When Ru$_2$Co$_2$Ag [I4mm, #107] is calculated with PBEsol+SOC (remark: doubtful), the net magnetic moment μ is 0.22 μB/atom.

We ran PBEsol+SOC on WFe$_2$Ni [P4/mmm, #123] (+1.6% biaxial (001) strain at constant perpendicular cell length) and found that its net magnetic moment μ is 0.44 μB/atom.

We ran rev-vdW-DF2 on HfMnTe$_4$ [P$\bar{3}$m1, #164] and found that its net magnetic moment μ is 0.46 μB/atom.

In the lab, CoPt (tetragonal, P4/mmm) shows a saturation moment per atom of 1.18 μB (low temperature). When CoPt [Pnma] is calculated with MS-B86bl, the net magnetic moment μ is 1.17 μB/atom.

When V$_2$CoNi$_2$Si$_4$ [P3m1, #156] is calculated with PBEsol+SOC, the net magnetic moment μ is 0.15 μB/atom.

When D019 MoCo$_3$ is calculated with TPSS, the net magnetic moment μ is 0.27 μB/atom.

We ran HSE06 on YMn3Ga9 [C2/m] (on the lattice of YMn3Al9) and found that its net magnetic moment μ is 0.70 μB/atom.

When La$_4$TiPS$_2$ [P2/m, #10] is calculated with HSE06, the net magnetic moment μ is 0.43 μB/atom.